Nb4C3Cl2 (P-3m1) / vdW-DF3-opt2 / average volume per atom: 13.8 Å3/atom